Task: estimate the r2SCAN+SOC result for holes in NH4Be2(BO3)F2 (R3).
Answer: thermoelectric power (TEP) at 900 K with doping of 1e+18 per cubic centimetre 851 uV/K, thermoelectric power (TEP) at 900 K with doping of 1e+19 per cubic centimetre 652 uV/K, thermoelectric power (TEP) at 900 K with doping of 1e+20 per cubic centimetre 454 uV/K and thermoelectric power (TEP) at 900 K with doping of 1e+21 per cubic centimetre 258 uV/K